DFT results

formula  symmetry  theory  lanthanum 5d density of states at the Fermi energy per eV per lanthanum atom  lanthanum 4f density of states at the Fermi energy per eV per lanthanum atom  platinum 5d density of states at the Fermi energy per eV per platinum atom  aluminum 3p density of states at the Fermi energy per eV per aluminum atom
La3Pt2Al9  Immm  r2SCAN meta-GGA  0.77  0.058  0.17  0.23